We ran TASK on Bi-site Si in monoclinic MnBiSe2I in C2/m, no. 12 (25% Si) (remark: not the ground state) and found that its highest spin magnetic moment among all atomic sites is 4.509 μ_B.
When InAlSe2 in C2/c is calculated with HSE06, the atomic volume is 28.0 Å3/atom.
We ran r²SCAN on monoclinic Zn5SSe2Te2 in Cm, no. 8 and found that its atomic volume is 24.2 Å3/atom.
When S-site Br (site 7 of 7) in monoclinic Mo3VS7Te in Pm, no. 6 (1 in 14) is calculated with HISS, the electronic density of states near the Fermi level (within about 0.4 eV) is 0.160 states/eV per atom.
When the (010) surface of monoclinic MgCd3SSe3 in Cm, no. 8 (6.4 Å film) is calculated with PBEsol, the electron affinity χ is 3.91 eV.
When a neutral Pt monovacancy (site 2 of 5) in tetragonal Pt12Pd3Ga in P4/mmm, no. 123 (32-atom cell) is calculated with r²SCAN, the electronic density of states near the Fermi level (within about 0.4 eV) is 1.179 states/eV per atom.
When the (010) surface of orthorhombic TiTaMo3 in Fmm2, no. 42 (9.1 Å film) is calculated with HSE06, the work function Φ is 4.72 eV.
When tetragonal YbGdCu4 in I-4m2, no. 119 is calculated with r²SCAN (remark: 4f moments left out), the electronic density of states near the Fermi level (within about 0.4 eV) is 0.629 states/eV per atom, the DOS spin polarization near E_F is 3.55 % and the highest spin magnetic moment among all atomic sites is 6.890 μ_B.